solution-phase oxidation of the Ge-Ge linkage of GeH2(OH)-GeH3 (a molecular cluster representing germanium) by H2O2 together with HCl in water (microsolvated by 3 additional waters, 1 M etchant with its components preassociated, oxidation via a stepwise route) was studied in ωB97M-V/SMD//B3LYP-D4 (remark: this method missed its lab check; probably too high, as this functional overestimates saddles with a long O-O bond; ωB97M-V's barriers for Ge and SiGe are far above those from measured etch rates), where its gas-phase electronic contribution to the activation free energy at 25 °C equals 112.4 kJ mol⁻¹, its continuum solvation contribution to ΔG‡ at 25 °C equals -1.0 kJ mol⁻¹, its zero-point component ΔE_ZPE of the Gibbs activation energy at 25 °C equals -3.8 kJ mol⁻¹, its thermal enthalpy component of the free energy barrier at 25 °C equals -4.1 kJ mol⁻¹ and its entropic barrier −TΔS‡ at 25 °C equals 9.8 kJ mol⁻¹.

Within HSE06-D3(BJ)//r2SCAN+rVV10, the reaction Si-H* + Y(MeCp)3 → Si-Y(MeCp)2* + MeCpH (ligand exchange on a hydrogen-ended surface) on hydrogen-passivated Si(100)-2×1 surface with one H bonded to each dimer Si atom (1.18 nm² supercell) (remark: not checked against measurements) is found to have an activation energy from the adsorbed state of 1.04 eV, a barrier height measured from the separated reactants of 0.26 eV, an E_a,rev (from adsorbed products) of 0.05 eV and an overall ΔE‡ including the desorption step (greatest rise from any state to any that follows it) of 1.36 eV.

Within DD-RSH-CAM, a Cr interstitial (Cr_{i}) in alpha-niobium dioxide (remark: this charge state isn't settled) is found to have a shortest Cr–O bond length, q = +6 of 1.92 Å, a shortest Cr–O bond length, q = +5 of 1.92 Å, a shortest Cr–O bond length, q = +4 of 1.93 Å, a shortest Cr–O bond length, q = +1 of 1.92 Å and a shortest Cr–O bond length, q = 0 of 1.92 Å.

Within r2SCAN+rVV10, a free-standing (001) film of 6 cation layers cut from polar orthorhombic (Pca21) Hf0.5Zr0.5O2 (polar axis c, Hf and Zr in alternate planes, 1×2 cell, with 2 × (OH⁻ added on the positive face and H⁺ added on the negative face), doped with 2 In for Hf and 1 O vacancy per 53 Å² cell, dopants in the middle layers) (remark: not checked against measurements; sensitive to the arrangement of H; the k-mesh can miss a band edge) is found to have an ionization energy at the positive polar face of 6.79 eV, an E_vac − E_VBM at the negative polar surface of 7.09 eV, an electron affinity E_vac − E_C on the side with positive bound polarization charge of 2.65 eV, an electron affinity (negative polarization face) of 2.95 eV and a theoretical band gap (counting any surface states) of 4.1 eV.

Vacancy-assisted Re migration in ruthenium aluminide in Pm-3m, No. 221 (begun from Re on an Ru site and an Ru vacancy, lowest pair configuration with Re relocated to an Al site) was studied in optB86b-vdW on r2SCAN geometries (remark: not checked against measurements; the host rearranges differently round the pair and the lone vacancy), where its vacancy–solute binding energy, positive for attraction equals 0.07 eV.

Pd interstitial migration in rhombohedral LAO (path: the lowest for long-range travel, charge +2) was studied in DFT (PBEsol) (remark: rough, as the host's stress is far from linear; depends on the cell's size; not checked against measurements), where its ΔV_m (> 0 if the migration barrier rises under compression) equals 4.4 Å³, its rate of change of the diffusion barrier with equibiaxial tensile strain in the (001) plane equals -222 meV/%, its min. dE_m/dε over orientations (uniaxial stress ∥ [100], tensile ε > 0) equals -196 meV/% and its maximum strain derivative of the migration barrier over orientations, uniaxial stress along [100] (tensile strain positive) equals 55 meV/%.

The O-Ge pair (O_{i}–Ge_{Ga}) in beta-gallium(III) oxide in C2/m, No. 12 (charge 0, spin 1/2, on the Ga site with 4 O at a mean 1.84 Å, about C1 symmetry, nucleus: Ga with 5 O at 1.86 to 1.99 Å, 1.99 Å from the atom with the most spin) was studied in PBEsol on HSE06 geometries (remark: this charge is never the stable one), where its nuclear quadrupole coupling constant (NQCC) of gallium-69 equals 30.4 MHz and its Voronoi spin population of the atom equals 0.000 electrons.

The reaction N-SiH(NMe2)2* + NH2 → N-SiH(NH2)(NMe2)* + NMe2 (ligand's substitution by a radical; following N-H* + SiH(NMe2)3 → N-SiH(NMe2)2* + HNMe2; the grafted Si is bonded to one NH of the surface) on β-Si3N4(0001) surface with 6.0 NH2/nm² and 6.0 NH/nm² (1.50 nm² surface cell) was studied in RPBE//r2SCAN+rVV10 (remark: not checked against measurements; a barrierless path may exist), where its E_TS − E(separated reactants) equals 0.34 eV and its activation energy of the reverse reaction starting from the adsorbed products equals 1.30 eV.

The adsorbed product of the step O-H* + O-W(NtBu)2(NMe2)* → (O)2W(NtBu)2* + HNMe2 (earlier: W(NtBu)2(NMe2)2 binds at O-H and loses NMe2 as HNMe2) on amorphous InGaZnO4 with a surface OH density of 6.9 nm⁻² (surface coverage 0.86 nm⁻²) was studied in r2SCAN on r2SCAN+rVV10 geometries (remark: one small patch, and a learned potential made the glass; the surface is metastable, as it has a lower form; the product may have lower forms), where its ΔE_vac relative to the adsorbate-free surface equals -0.42 eV.

Within harmonic transition-state theory on rev-vdW-DF2, Ti(CH3)Cl3* + SiH3* → Ti(CH3)Cl2* + SiH3Cl* on Si/Ti-terminated C54-phase TiSi2(131), indexed in the a < b < c setting (remark: this method missed its lab check on barriers; the barrier may be too low, as DFT didn't follow the whole path) is found to have a 200 °C forward rate constant per site at unit coverages, log10(k/s⁻¹) of -3.2, a 300 °C forward rate constant per site at unit coverages, log10(k/s⁻¹) of -0.3, a 400 °C forward rate constant per site at unit coverages, log10(k/s⁻¹) of 1.8 and a log10 of the backward rate constant in site⁻¹ s⁻¹ at 300 °C and unit coverages of 0.3.

Within rev-vdW-DF2, a supported Re_2 cluster on 1L SnS2 (1T polytype) (putative global minimum, including any reaction with the surface) (remark: the same calculation in r2SCAN+rVV10 missed its lab check; it reacts with the surface, and a lower structure may well be missing) is found to have a formation energy per atom relative to the bulk metal of 1.78 eV and a per-atom atomization energy of the supported cluster, to free atoms and the bare surface of 6.30 eV.

diffusion of the pair of substitutional P and a vacancy on Al sites along the coincidence interface of Al3Sc(111) with Ta-terminated WC-type TaN(0001) (1:4 supercell match, relative rotation 0°, with the strain (-1.6% and -1.6%) applied to TaN) was studied in DFT (r2SCAN) (remark: this method missed its lab check; an idealized interface), where its E_segr vs the same defect in bulk Al3Sc (<0 = bound) equals -0.17 eV.